DFT results

formula; symmetry; case; theory; result
HfNi4S4; I-42m, No. 121; -0.5% biaxial strain in the (110) plane; BLYP; N(E) within ~0.2 eV of E_F 0.862 states/eV per atom
CrRh6Sn; P4/mmm; -; PET-OMat-S (machine-learned potential); E_form -0.21 eV/atom
C2ClNO; P-1, No. 2; at 1 GPa; HSE06+D3; "maximum distance from C to its first-shell neighbors 1.194 Å; volumetric strain -10.61 %"
HfZr2N; Immm, No. 71; +0.75% biaxial strain in the (001) plane; r2SCAN meta-GGA; "length of lattice vector a 3.378 Å; unit-cell edge length b 4.402 Å; c lattice constant 9.831 Å; volumetric mass density 8.518 g/cm3; average distance from each atom to its closest neighbor 2.238 Å; shortest Zr–neighbor distance in the first coordination shell 2.274 Å"